Simulation summary

formula & space group & case & method & result \\
\hline
LaFeIrGa$_{2}$ & I-4m2, No. 119 & on the lattice of LaFeIrSi2 & vdW-DF-cx & density of states within about 0.2 eV of the Fermi energy 0.969 states/eV per atom; spin polarisation of the electronic states near the Fermi level -49.35 %; largest atomic spin magnetic moment 1.750 μ_B \\
HfGe$_{2}$Si$_{3}$N$_{8}$ & Cc, No. 9 & - & PET-MAD-S 1.6 (machine-learned potential) & ΔH$_{f}$ -1.0 eV atom⁻¹ \\